Simulation summary

Ni$_4$PtFe (space group Cmmm)
functional: DFT (r2SCAN)
largest Ni–ligand distance in the first coordination shell: 2.581 angstrom

Ni$_6$PdIr$_2$Fe$_3$ (space group Pmm2), -2.4% biaxial strain in the (001) plane
functional: DFT (PBEsol)
largest Ni–ligand distance in the first coordination shell: 2.633 angstrom
lattice strain perpendicular to the (001) planes: 2.645 %

NiPd$_2$Ti$_5$Si$_8$ (space group Pm), -1% biaxial strain in the (001) plane
functional: DFT (r2SCAN)
largest Ni–ligand distance in the first coordination shell: 2.456 angstrom
lattice strain perpendicular to the (001) planes: 0.861 %

C$_{10}$H$_{24}$N$_2$NiO$_6$ (space group C2), at 3 GPa
functional: r²SCAN+rVV10
largest Ni–ligand distance in the first coordination shell: 2.065 angstrom

Zn$_2$NiO$_4$ (space group Imma), -1.5% biaxial strain in the (010) plane
functional: DFT (r2SCAN)
largest Ni–ligand distance in the first coordination shell: 1.923 angstrom
lattice strain perpendicular to the (010) planes: 1.246 %

In$_3$AgNiRh (space group Amm2), -2% biaxial strain in the (001) plane
functional: DFT (r2SCAN)
largest Ni–ligand distance in the first coordination shell: 2.757 angstrom
lattice strain perpendicular to the (001) planes: 2.119 %

Ni$_4$CoSi$_{10}$ (space group C2/m), -2% uniaxial strain along [001]
functional: DFT (r2SCAN)
largest Ni–ligand distance in the first coordination shell: 2.339 angstrom
average transverse strain: 0.427 %

Ni$_3$PdB$_2$ (space group Fmm2), -1% uniaxial strain along [100]
functional: DFT (r2SCAN)
largest Ni–ligand distance in the first coordination shell: 2.216 angstrom
average transverse strain: 0.296 %

Ni$_5$Zn (space group Cmmm), +3% uniaxial strain along [100]
functional: DFT (PBEsol)
largest Ni–ligand distance in the first coordination shell: 2.519 angstrom
average transverse strain: -1.056 %

NiPtRhOs (space group Pmmm), +1.2% biaxial strain in the (010) plane
functional: DFT (r2SCAN)
largest Ni–ligand distance in the first coordination shell: 2.703 angstrom
lattice strain perpendicular to the (010) planes: -1.145 %

Ni$_2$Ir$_4$W$_5$Mo (space group Cm), +1.2% biaxial strain in the (001) plane
functional: DFT (r2SCAN)
largest Ni–ligand distance in the first coordination shell: 2.787 angstrom
lattice strain perpendicular to the (001) planes: -1.296 %

PtNi$_3$La$_4$O$_{10}$ (space group P$\bar{1}$), -1% biaxial strain in the (001) plane
functional: hybrid DFT (HSE06)
largest Ni–ligand distance in the first coordination shell: 2.164 angstrom
lattice strain perpendicular to the (001) planes: 1.046 %

Ni$_2$GeSi (space group Pmc2$_1$), +1.6% uniaxial strain along [100]
functional: DFT (r2SCAN)
largest Ni–ligand distance in the first coordination shell: 2.751 angstrom

Li2InNiF8 (space group Cmmm)
functional: hybrid DFT (HSE06)
largest Ni–ligand distance in the first coordination shell: 1.936 angstrom

orthorhombic nickel germanide (space group Pnma)
functional: DFT (r2SCAN)
largest Ni–ligand distance in the first coordination shell: 2.831 angstrom

monoclinic nickel tungstate, at 6 GPa
functional: DFT (r2SCAN)
largest Ni–ligand distance in the first coordination shell: 2.033 angstrom
relative volume variation: -3.127 %

Zr2TiPd2Ni2As4 (space group Pm), -3% biaxial strain in the (001) plane
functional: DFT (r2SCAN)
largest Ni–ligand distance in the first coordination shell: 2.846 angstrom
lattice strain perpendicular to the (001) planes: 2.604 %

Ni$_3$La$_2$ (space group Cmce)
functional: DFT (r2SCAN)
largest Ni–ligand distance in the first coordination shell: 2.497 angstrom

FeNi$_3$ (space group Pmmn), -3% biaxial strain in the (001) plane
functional: DFT (PBEsol)
largest Ni–ligand distance in the first coordination shell: 2.516 angstrom
lattice strain perpendicular to the (001) planes: 2.735 %

Ni$_3$S (space group C2/m), at 15 GPa
functional: DFT (r2SCAN)
largest Ni–ligand distance in the first coordination shell: 2.543 angstrom
relative volume variation: -7.451 %

NiAlCl6 (space group C2/m), +4.5% biaxial strain in the (100) plane
functional: r²SCAN+rVV10
largest Ni–ligand distance in the first coordination shell: 2.388 angstrom
lattice strain perpendicular to the (100) planes: -1.974 %

NiFe$_2$ (space group Immm), +2% biaxial strain in the (010) plane
functional: DFT (PBEsol)
largest Ni–ligand distance in the first coordination shell: 2.662 angstrom
lattice strain perpendicular to the (010) planes: -3.034 %

NiPtCo$_6$ (space group C2/m), -1.2% uniaxial strain along [100]
functional: DFT (PBEsol)
largest Ni–ligand distance in the first coordination shell: 2.476 angstrom
average transverse strain: 0.398 %

Ni$_7$Co$_3$ (space group Amm2), +1% uniaxial strain along [100]
functional: DFT (PBEsol)
largest Ni–ligand distance in the first coordination shell: 2.478 angstrom
average transverse strain: -0.350 %